- titanium niobium gallium carbide (TiNb3Ga2C2) (space group P3m1, No. 156): DFT-r2SCAN mean Bader atomic volume of titanium 9.7 Å³, mean Bader atomic volume of niobium 13.7 Å³, mean Bader atomic volume of gallium 19.9 Å³, mean Bader atomic volume of carbon 11.6 Å³
- Y-Pt-Zn compound Y2PtZn (space group P21/m, No. 11): DFT-r2SCAN mean Bader atomic volume of yttrium 16.6 Å³, mean Bader atomic volume of platinum 32.7 Å³, mean Bader atomic volume of zinc 24.5 Å³
- barium tin oxide (BaSn2O3) (space group C2/c, No. 15): DFT-r2SCAN mean Bader atomic volume of barium 26.0 Å³, mean Bader atomic volume of tin 25.3 Å³, mean Bader atomic volume of oxygen 16.3 Å³
- Ba-Ga compound Ba3Ga2 (space group P63/m, No. 176): DFT-r2SCAN mean Bader atomic volume of barium 36.0 Å³, mean Bader atomic volume of gallium 45.2 Å³
- NbRh (space group P2/m): DFT-r2SCAN mean Bader atomic volume of niobium 13.6 Å³, mean Bader atomic volume of rhodium 17.7 Å³
- CuAlP2S6 (space group R3, No. 146): r²SCAN+rVV10 mean Bader atomic volume of copper 14.9 Å³, mean Bader atomic volume of aluminum 5.1 Å³, mean Bader atomic volume of phosphorus 11.3 Å³, mean Bader atomic volume of sulfur 25.9 Å³
- La-Co-In compound La3CoIn (space group P63/mmc, No. 194): DFT-r2SCAN mean Bader atomic volume of lanthanum 26.6 Å³, mean Bader atomic volume of cobalt 19.5 Å³, mean Bader atomic volume of indium 43.1 Å³
- mercury tin selenide (Hg2SnSe4) (space group I-4, No. 82): r²SCAN+rVV10 mean Bader atomic volume of mercury 26.4 Å³, mean Bader atomic volume of tin 21.3 Å³, mean Bader atomic volume of selenium 30.7 Å³
- Na2V(SO4)F3 (space group P-1, No. 2): r²SCAN+U mean Bader atomic volume of sodium 8.6 Å³, mean Bader atomic volume of vanadium 7.8 Å³, mean Bader atomic volume of sulfur 3.5 Å³, mean Bader atomic volume of oxygen 15.9 Å³, mean Bader atomic volume of fluorine 14.9 Å³
- scandium nickel gallium germanide (Sc4Ni2GaGe4) (space group C2/m, No. 12): DFT-r2SCAN mean Bader atomic volume of scandium 11.4 Å³, mean Bader atomic volume of nickel 14.4 Å³, mean Bader atomic volume of gallium 22.2 Å³, mean Bader atomic volume of germanium 21.8 Å³
- C16H6CoN10 (space group P21/c): r²SCAN+rVV10 mean Bader atomic volume of cobalt 8.8 Å³, mean Bader atomic volume of carbon 9.1 Å³, mean Bader atomic volume of nitrogen 20.3 Å³, mean Bader atomic volume of hydrogen 6.1 Å³
- Sr-La-Ir compound SrLaIr (space group P21/m, No. 11): DFT-r2SCAN mean Bader atomic volume of strontium 25.8 Å³, mean Bader atomic volume of lanthanum 26.9 Å³, mean Bader atomic volume of iridium 43.7 Å³
- C10H8MnN14 (space group P-1): r²SCAN+rVV10 mean Bader atomic volume of manganese 9.9 Å³, mean Bader atomic volume of carbon 10.7 Å³, mean Bader atomic volume of nitrogen 13.9 Å³, mean Bader atomic volume of hydrogen 5.9 Å³
- Ti-Au-Al compound TiAu6Al2 (space group Fmmm, No. 69): DFT-r2SCAN mean Bader atomic volume of titanium 9.7 Å³, mean Bader atomic volume of gold 20.9 Å³, mean Bader atomic volume of aluminum 6.9 Å³
- yttrium tin germanide (Y4SnGe2) (space group I-42d, No. 122): DFT-r2SCAN mean Bader atomic volume of yttrium 17.5 Å³, mean Bader atomic volume of tin 40.6 Å³, mean Bader atomic volume of germanium 36.0 Å³
- Hf2Ni7 (space group C2/m): DFT-r2SCAN mean Bader atomic volume of hafnium 12.8 Å³, mean Bader atomic volume of nickel 12.3 Å³
- C6H6BrFeNO3S2 (space group P21/c, No. 14): r²SCAN+rVV10 mean Bader atomic volume of nitrogen 10.7 Å³, mean Bader atomic volume of hydrogen 6.5 Å³, mean Bader atomic volume of iron 8.5 Å³, mean Bader atomic volume of carbon 9.3 Å³, mean Bader atomic volume of oxygen 19.5 Å³, mean Bader atomic volume of sulfur 26.9 Å³
- Ba2AlGeP (space group P21/m, No. 11): r²SCAN+rVV10 mean Bader atomic volume of barium 30.6 Å³, mean Bader atomic volume of aluminum 14.1 Å³, mean Bader atomic volume of germanium 48.8 Å³, mean Bader atomic volume of phosphorus 37.8 Å³
- C8H10Cl2N6Zn (space group C2/c, No. 15): r²SCAN+rVV10 mean Bader atomic volume of zinc 12.1 Å³, mean Bader atomic volume of carbon 9.1 Å³, mean Bader atomic volume of nitrogen 15.8 Å³, mean Bader atomic volume of hydrogen 4.8 Å³, mean Bader atomic volume of chlorine 31.4 Å³
- AcPS (space group Pnma, No. 62): r²SCAN+rVV10 mean Bader atomic volume of actinium 23.6 Å³, mean Bader atomic volume of phosphorus 24.4 Å³, mean Bader atomic volume of sulfur 28.0 Å³
- silver manganese chloride (Ag3MnCl8) (space group C2/m, No. 12): r²SCAN+U+rVV10 mean Bader atomic volume of silver 16.9 Å³, mean Bader atomic volume of manganese 11.2 Å³, mean Bader atomic volume of chlorine 27.5 Å³
- C14H14N2O (space group P-1, No. 2): r²SCAN+rVV10 mean Bader atomic volume of carbon 9.2 Å³, mean Bader atomic volume of hydrogen 6.5 Å³, mean Bader atomic volume of oxygen 16.2 Å³, mean Bader atomic volume of nitrogen 16.8 Å³
- Nb-W-Mn compound NbWMn4 (space group F-43m, No. 216): DFT-r2SCAN mean Bader atomic volume of niobium 14.9 Å³, mean Bader atomic volume of tungsten 19.5 Å³, mean Bader atomic volume of manganese 12.5 Å³
- ThTeO5 (space group C2/c, No. 15): DFT-r2SCAN mean Bader atomic volume of thorium 17.8 Å³, mean Bader atomic volume of tellurium 8.6 Å³, mean Bader atomic volume of oxygen 15.5 Å³
- manganese telluride (Mn5Te8) (space group C2/m, No. 12): r²SCAN+rVV10 mean Bader atomic volume of manganese 12.8 Å³, mean Bader atomic volume of tellurium 34.2 Å³
- NdP3O9·3H2O (space group P-6): DFT-r2SCAN mean Bader atomic volume of neodymium 15.6 Å³, mean Bader atomic volume of hydrogen 2.1 Å³, mean Bader atomic volume of phosphorus 2.9 Å³, mean Bader atomic volume of oxygen 16.0 Å³
- Ca-Rh-Ga-Sn compound CaRh2GaSn (space group P4/nmm, No. 129): DFT-r2SCAN mean Bader atomic volume of calcium 14.1 Å³, mean Bader atomic volume of rhodium 23.2 Å³, mean Bader atomic volume of gallium 16.1 Å³, mean Bader atomic volume of tin 22.1 Å³
- Cu-Zn-Ga compound Cu2Zn2Ga (space group C2/m, No. 12): DFT-r2SCAN mean Bader atomic volume of copper 12.8 Å³, mean Bader atomic volume of zinc 12.7 Å³, mean Bader atomic volume of gallium 14.2 Å³
- CdZnSeS (space group P3m1): DFT-r2SCAN mean Bader atomic volume of cadmium 20.5 Å³, mean Bader atomic volume of zinc 14.7 Å³, mean Bader atomic volume of selenium 32.7 Å³, mean Bader atomic volume of sulfur 28.3 Å³
- Mn-Co compound Mn5Co (space group P4/mmm, No. 123): DFT-r2SCAN mean Bader atomic volume of manganese 13.7 Å³, mean Bader atomic volume of cobalt 13.4 Å³
- C8H6N4OS (space group P-1, No. 2): r²SCAN+rVV10 mean Bader atomic volume of carbon 9.5 Å³, mean Bader atomic volume of hydrogen 5.7 Å³, mean Bader atomic volume of oxygen 16.5 Å³, mean Bader atomic volume of nitrogen 16.6 Å³, mean Bader atomic volume of sulfur 15.1 Å³
- zirconium ruthenium gallium germanide (Zr3RuGa3Ge2) (space group P-62m, No. 189): DFT-r2SCAN mean Bader atomic volume of zirconium 15.1 Å³, mean Bader atomic volume of ruthenium 19.9 Å³, mean Bader atomic volume of gallium 15.4 Å³, mean Bader atomic volume of germanium 22.1 Å³